According to r²SCAN, La₂Pt₂In (space group P4/mbm, #127) has a Drude plasma frequency of 3.79 eV, a root-mean-square Fermi velocity of 4.55 ×10⁵ m/s, a ρ·λ of 16.9 ×10⁻¹⁶ Ω m², a lowest plasma frequency ωp of 3.63 eV, a plasma frequency along the direction where it is highest of 4.09 eV and an electrical resistivity times electron mean free path (ρ·λ) for transport along the best axis of 16.0 ×10⁻¹⁶ Ω m².
At the r²SCAN level, Mg2Ni3Ga (space group R-3m) shows a Drude plasma frequency of 3.82 eV, a root-mean-square Fermi velocity of 4.55 ×10⁵ m/s, a ρ·λ of 15.8 ×10⁻¹⁶ Ω m², a lowest plasma frequency ωp of 3.21 eV, a plasma frequency along the direction where it is highest of 4.82 eV and an electrical resistivity times electron mean free path (ρ·λ) for transport along the best axis of 10.2 ×10⁻¹⁶ Ω m².
At the r²SCAN level, Ba2Pt3In5 (space group Ibam) shows a Drude plasma frequency of 3.33 eV, a root-mean-square Fermi velocity of 4.68 ×10⁵ m/s, a ρ·λ of 22.4 ×10⁻¹⁶ Ω m², a lowest plasma frequency ωp of 2.79 eV, a plasma frequency along the direction where it is highest of 3.76 eV and an electrical resistivity times electron mean free path (ρ·λ) for transport along the best axis of 16.4 ×10⁻¹⁶ Ω m².
At the r²SCAN level, MgRhIr2 (space group Imma) shows a Drude plasma frequency of 6.48 eV, a root-mean-square Fermi velocity of 5.61 ×10⁵ m/s, a ρ·λ of 7.09 ×10⁻¹⁶ Ω m², a lowest plasma frequency ωp of 5.71 eV, a plasma frequency along the direction where it is highest of 7.67 eV and an electrical resistivity times electron mean free path (ρ·λ) for transport along the best axis of 5.43 ×10⁻¹⁶ Ω m².
At the r²SCAN level, Ca₂CuIn₆Sn₂ (space group P4/mmm, #123) shows a Drude plasma frequency of 5.92 eV, a root-mean-square Fermi velocity of 8.79 ×10⁵ m/s, a ρ·λ of 13.1 ×10⁻¹⁶ Ω m², a lowest plasma frequency ωp of 5.91 eV, a plasma frequency along the direction where it is highest of 5.93 eV and an electrical resistivity times electron mean free path (ρ·λ) for transport along the best axis of 12.8 ×10⁻¹⁶ Ω m².
According to r²SCAN, Co₅Si (space group Cmmm, #65) has a Drude plasma frequency of 5.70 eV, a root-mean-square Fermi velocity of 4.40 ×10⁵ m/s, a ρ·λ of 7.89 ×10⁻¹⁶ Ω m², a lowest plasma frequency ωp of 4.80 eV, a plasma frequency along the direction where it is highest of 6.30 eV and an electrical resistivity times electron mean free path (ρ·λ) for transport along the best axis of 6.22 ×10⁻¹⁶ Ω m².
According to r²SCAN, La₂Cu₁₅Ag₂ (space group R3̄m, #166) has a Drude plasma frequency of 3.60 eV, a root-mean-square Fermi velocity of 3.67 ×10⁵ m/s, a ρ·λ of 15.6 ×10⁻¹⁶ Ω m², a lowest plasma frequency ωp of 3.18 eV, a plasma frequency along the direction where it is highest of 4.32 eV and an electrical resistivity times electron mean free path (ρ·λ) for transport along the best axis of 11.4 ×10⁻¹⁶ Ω m².
According to r²SCAN, Ni₆Pd₅Pt (space group Immm, #71) has a Drude plasma frequency of 6.02 eV, a root-mean-square Fermi velocity of 3.84 ×10⁵ m/s, a ρ·λ of 6.85 ×10⁻¹⁶ Ω m², a lowest plasma frequency ωp of 5.86 eV, a plasma frequency along the direction where it is highest of 6.13 eV and an electrical resistivity times electron mean free path (ρ·λ) for transport along the best axis of 6.66 ×10⁻¹⁶ Ω m².
According to r²SCAN, TiFePt₃ (space group C2/c, #15) has a Drude plasma frequency of 3.83 eV, a root-mean-square Fermi velocity of 3.55 ×10⁵ m/s, a ρ·λ of 13.7 ×10⁻¹⁶ Ω m², a lowest plasma frequency ωp of 2.78 eV, a plasma frequency along the direction where it is highest of 4.55 eV and an electrical resistivity times electron mean free path (ρ·λ) for transport along the best axis of 10.9 ×10⁻¹⁶ Ω m².
At the r²SCAN level, TiFe₄Pd (space group F4̄3m, #216) shows a Drude plasma frequency of 3.16 eV, a root-mean-square Fermi velocity of 2.26 ×10⁵ m/s, a ρ·λ of 16.1 ×10⁻¹⁶ Ω m² and a degree of spin polarization of the current of 55 %.
According to r²SCAN, Nb₂Co₄Zn₃ (space group C2/m, #12) has a Drude plasma frequency of 1.64 eV, a root-mean-square Fermi velocity of 2.05 ×10⁵ m/s, a ρ·λ of 42.6 ×10⁻¹⁶ Ω m², a lowest plasma frequency ωp of 1.36 eV, a plasma frequency along the direction where it is highest of 1.83 eV and an electrical resistivity times electron mean free path (ρ·λ) for transport along the best axis of 34.7 ×10⁻¹⁶ Ω m².
According to r²SCAN, ZrSiSb (space group P4/nmm) has a Drude plasma frequency of 4.36 eV, a root-mean-square Fermi velocity of 6.73 ×10⁵ m/s, a ρ·λ of 18.2 ×10⁻¹⁶ Ω m², a lowest plasma frequency ωp of 2.54 eV, a plasma frequency along the direction where it is highest of 5.03 eV and an electrical resistivity times electron mean free path (ρ·λ) for transport along the best axis of 13.8 ×10⁻¹⁶ Ω m².
According to r²SCAN, Sc₂Ga₃Al₃ (space group Pmmm, #47) has a Drude plasma frequency of 5.82 eV, a root-mean-square Fermi velocity of 8.41 ×10⁵ m/s, a ρ·λ of 13.4 ×10⁻¹⁶ Ω m², a lowest plasma frequency ωp of 5.68 eV, a plasma frequency along the direction where it is highest of 5.92 eV and an electrical resistivity times electron mean free path (ρ·λ) for transport along the best axis of 13.2 ×10⁻¹⁶ Ω m².
According to r²SCAN, Ca₅PdGa₂ (space group I4/mcm, #140) has a Drude plasma frequency of 2.33 eV, a root-mean-square Fermi velocity of 3.00 ×10⁵ m/s, a ρ·λ of 30.0 ×10⁻¹⁶ Ω m², a lowest plasma frequency ωp of 2.28 eV, a plasma frequency along the direction where it is highest of 2.43 eV and an electrical resistivity times electron mean free path (ρ·λ) for transport along the best axis of 28.5 ×10⁻¹⁶ Ω m².
At the r²SCAN level, NbCoNiGa (space group F4̄3m, #216) shows a Drude plasma frequency of 1.40 eV, a root-mean-square Fermi velocity of 1.40 ×10⁵ m/s and a ρ·λ of 44.8 ×10⁻¹⁶ Ω m².
According to r²SCAN, SrRh₂SnSb (space group P4/nmm, #129) has a Drude plasma frequency of 3.78 eV, a root-mean-square Fermi velocity of 4.14 ×10⁵ m/s, a ρ·λ of 15.3 ×10⁻¹⁶ Ω m², a lowest plasma frequency ωp of 2.92 eV, a plasma frequency along the direction where it is highest of 4.14 eV and an electrical resistivity times electron mean free path (ρ·λ) for transport along the best axis of 12.7 ×10⁻¹⁶ Ω m².
At the r²SCAN level, In₄Sn (space group C2/m, #12) shows a Drude plasma frequency of 8.92 eV, a root-mean-square Fermi velocity of 13.9 ×10⁵ m/s, a ρ·λ of 8.95 ×10⁻¹⁶ Ω m², a lowest plasma frequency ωp of 8.75 eV, a plasma frequency along the direction where it is highest of 9.11 eV and an electrical resistivity times electron mean free path (ρ·λ) for transport along the best axis of 8.62 ×10⁻¹⁶ Ω m².
At the r²SCAN level, Ca₃Au₃Ga (space group C2/m, #12) shows a Drude plasma frequency of 3.43 eV, a root-mean-square Fermi velocity of 4.47 ×10⁵ m/s, a ρ·λ of 20.6 ×10⁻¹⁶ Ω m², a lowest plasma frequency ωp of 2.32 eV, a plasma frequency along the direction where it is highest of 4.07 eV and an electrical resistivity times electron mean free path (ρ·λ) for transport along the best axis of 14.5 ×10⁻¹⁶ Ω m².
At the r²SCAN level, Ag₉Au₄Zn₁₁ (space group Cmmm, #65) shows a Drude plasma frequency of 6.18 eV, a root-mean-square Fermi velocity of 9.98 ×10⁵ m/s, a ρ·λ of 13.7 ×10⁻¹⁶ Ω m², a lowest plasma frequency ωp of 5.75 eV, a plasma frequency along the direction where it is highest of 6.85 eV and an electrical resistivity times electron mean free path (ρ·λ) for transport along the best axis of 10.6 ×10⁻¹⁶ Ω m².
At the r²SCAN level, Ba₂ZnTcO₆ (space group Fm3̄m, #225) shows a Drude plasma frequency of 1.15 eV, a root-mean-square Fermi velocity of 1.37 ×10⁵ m/s, a ρ·λ of 59.0 ×10⁻¹⁶ Ω m² and a degree of spin polarization of the current of 100 %.
According to r²SCAN, Sr₂PdAl₄Si₃ (space group P4̄m2, #115) has a Drude plasma frequency of 3.68 eV, a root-mean-square Fermi velocity of 6.82 ×10⁵ m/s, a ρ·λ of 27.5 ×10⁻¹⁶ Ω m², a lowest plasma frequency ωp of 1.12 eV, a plasma frequency along the direction where it is highest of 4.43 eV and an electrical resistivity times electron mean free path (ρ·λ) for transport along the best axis of 19.3 ×10⁻¹⁶ Ω m².
At the r²SCAN level, La₂Sn₅Ge (space group I4mm, #107) shows a Drude plasma frequency of 3.47 eV, a root-mean-square Fermi velocity of 5.15 ×10⁵ m/s, a ρ·λ of 23.8 ×10⁻¹⁶ Ω m², a lowest plasma frequency ωp of 2.83 eV, a plasma frequency along the direction where it is highest of 3.75 eV and an electrical resistivity times electron mean free path (ρ·λ) for transport along the best axis of 21.1 ×10⁻¹⁶ Ω m².
According to r²SCAN, LaCu₂Al₄ (space group Pnma, #62) has a Drude plasma frequency of 3.43 eV, a root-mean-square Fermi velocity of 5.44 ×10⁵ m/s, a ρ·λ of 23.9 ×10⁻¹⁶ Ω m², a lowest plasma frequency ωp of 2.70 eV, a plasma frequency along the direction where it is highest of 4.28 eV and an electrical resistivity times electron mean free path (ρ·λ) for transport along the best axis of 15.8 ×10⁻¹⁶ Ω m².
At the r²SCAN level, Ta₂Nb₅Sn (space group I4/mmm, #139) shows a Drude plasma frequency of 4.10 eV, a root-mean-square Fermi velocity of 3.32 ×10⁵ m/s, a ρ·λ of 10.3 ×10⁻¹⁶ Ω m², a lowest plasma frequency ωp of 3.53 eV, a plasma frequency along the direction where it is highest of 4.36 eV and an electrical resistivity times electron mean free path (ρ·λ) for transport along the best axis of 9.37 ×10⁻¹⁶ Ω m².